DFT results

SevenNet-0 (machine-learned potential) gives BaSrZrTiO6 (space group Pmmm) (remark: doubtful: the cell and its end members may not have kept one structure) an energy of mixing ΔE_mix (reference states: Ba2ZrTiO6 and Sr2ZrTiO6, both in space group P4/mmm) of 2.283 meV atom⁻¹.